Calculated properties

ωB97M-V/SMD//B3LYP-D4 with no outer waters predicts that aqueous [Pb(C10H12N2O8)]²⁻ (roughly trigonal prismatic, singlet, ligand bound by 2 amine N and 4 carboxyl O; ligand, in any protonation state: ethylenediaminetetraacetate) has a highest occupied molecular orbital (HOMO) energy of -8.788 eV, a LUMO eigenvalue (state may have diffuse character) of 0.842 eV, a continuum solvation energy of -754.5 kJ mol⁻¹ and a dipole moment about the center of mass of 6.79 D.

HSE06 on r2SCAN geometries gives an O atom (bonded to 2 In and 2 Zn; 2.97 Å from the defect) at an O vacancy (charge 0; the missing O was bonded to 1 In and 2 Zn; nearest metals In at 1.2 Å, Zn at 1.8 Å, Zn at 1.8 Å, In at 3.4 Å and Zn at 3.5 Å) in amorphous In-Zn-O with In:Zn = 1:1 (remark: such values missed their lab check; a learned potential made the glass; the sign means little, as η is near 1) a NQCC C_Q for ¹⁷O of 2.07 MHz.

r2SCAN meta-GGA gives an In atom (bonded to 5 O; to 6 O without the defect; 3.52 Å from the defect) at an O vacancy holding one H (charge -1; as H on metal; the missing O was bonded to 3 In; nearest metals In at 1.9 Å, In at 2.0 Å, In at 3.4 Å, In at 3.5 Å and Zn at 3.5 Å) in amorphous In-Zn-O with In:Zn = 5:1 (remark: such values missed their lab check, which had only other elements; a learned potential made the glass; it may ionize in a larger cell; metals trap two of the electrons, and in HSE06 such forms are almost never as stable as charge +1) a ¹¹⁵In NQCC (C_Q) of -269 MHz and an asymmetry ηQ of the quadrupole coupling tensor of 0.49.

PBEsol on HSE06 geometries predicts that Hf_Si-C_Si in alpha-quartz SiO2 (space group P3221) (charge +1, spin 1/2, about C1 symmetry, nucleus: Si with 4 O at 1.60 to 1.62 Å, 3.38 Å from the atom with the most spin) (remark: the isotropic part lacks core polarization) has an isotropic hyperfine interaction with the ²⁹Si nucleus of 1.33 MHz and an anisotropic HF interaction constant b for ²⁹Si (defined by A∥ = a + 2b) of -0.60 MHz.

r2SCAN ΔSCF predicts that H_i-Y_Al in α-Al2O3 (charge -1, atom: Y with 1 H at 1.83 Å and 6 O at 2.10 to 2.27 Å, part of the defect) (remark: such values missed their lab check, which had only other elements) has an Y 3d core-level binding energy shift relative to substitutional Y on the Al site in charge state 0 of -1.55 eV, an initial-state contribution to the Y 3d core-level shift relative to substitutional Y on the Al site in charge state 0 of -1.38 eV and a final-state component of the Y 3d CLS (vs. Y_Al with q = 0) of -0.17 eV.

ωB97M-V//ωB97X-D3(BJ) gives the CpRu(CO)2(C2H5) + HBr gas-phase protolysis to Ru(C2H5)Br(CO)2 + CpH (remark: this method missed its lab check on activation energies) an enthalpic barrier at 298 K from infinitely separated reactants along the singlet reaction path of 119.8 kJ mol⁻¹.

B2GP-PLYP-D3(BJ)//ωB97X-D3(BJ) gives the gas-phase dissociative ionization e⁻ + P(NMe2)2 → P(NMe2) + NMe2⁺ (rearranged) + 2 e⁻ (remark: not checked against measurements) a 0 K thermochemical threshold energy of 8.50 eV.

r2SCAN+rVV10//rev-vdW-DF2 gives the reaction Ru(cyclo[CCHCHCHCH])* → Ru* + cyclo[CCHCHCHCH]* on Ru/Si-terminated CsCl-type RuSi(110) precovered with 14.4 Si per nm² (slab area 0.97 × 10⁻¹⁴ cm² per cell) (remark: this method puts whole depositions too far uphill; the surface itself rearranges; the layer rearranges into a higher form than its reference, and a lower one may exist; an adsorbed state may be short-lived) a reaction energy at infinite separation of the adsorbed species of 0.22 eV.

r2SCAN meta-GGA predicts that an In atom (bonded to 6 O; 2.42 Å from the defect) at an O vacancy with one H 4.2 Å away (charge -1; as H on metal; the missing O was bonded to 1 In and 2 Ga; the metals nearest to the vacant site are Zn at 1.7 Å, In at 1.8 Å, In at 2.3 Å, In at 2.4 Å and Ga at 3.5 Å) in amorphous multicomponent oxide with In, Ga and Zn cations in a mole ratio of 4:1:1 (remark: not checked against measurements; a learned potential made the glass; metals trap two of the electrons, and in HSE06 such forms are almost never as stable as charge +1; without the cell's charged background, about 0.2 eV higher per unit of positive charge; with the core hole its sign may differ) has an initial-state ΔBE(In 1s) vs. the In mean in the defect-free film of 0.63 eV and an initial-state In 1s core-level binding energy shift relative to the same atom in the defect-free structure of 0.04 eV.

PBEsol at r2SCAN's lattice predicts that P_Si-Al_Si in zircon-type ZrSiO4 (defect charge 0, Cs point symmetry) has an average distance between the defect P atom and 4 neighboring O atoms of 1.549 Å.

r2SCAN meta-GGA predicts that an O atom (bonded to 2 Ga and 2 Zn; to 1 In, 1 Ga and 2 Zn without the defect; 2.58 Å from the defect) at an O vacancy holding one H (charge +1; as H on metal; the missing O was bonded to 2 Ga and 1 Zn; nearest metals Ga at 1.7 Å, Zn at 2.1 Å, Ga at 2.8 Å, Zn at 2.9 Å and In at 3.4 Å) in amorphous In-Ga-Zn oxide (In:Ga:Zn = 2:1:2) (remark: not checked against measurements; a learned potential made the glass; includes a lasting rearrangement of the glass; without the cell's charged background, about 0.2 eV higher per unit of positive charge; with the core hole its sign may differ) has an initial-state ΔBE(O 1s) vs. the O mean in the defect-free film of 0.80 eV and an initial-state O 1s core-level binding energy shift relative to the same atom in the defect-free structure of 0.59 eV.

ωB97M-V//r2SCAN+rVV10 gives SiMe3F adsorbed on bare monoclinic HfO2(-111) (coverage 0.76 per nm², reacted: split into SiC3H9 (on O) and F (on Hf), 1 Si-F bond opened) (remark: not checked against measurements; other products may be lower) an adsorption energy with surface reaction, referenced to the gas-phase molecule (exothermic negative) of -2.33 eV.